DFT results

monoclinic DyP$_{5}$ in P2$_{1}$/m
functional: r2SCAN
stiffness matrix element C$_{46}$: -6.0 GPa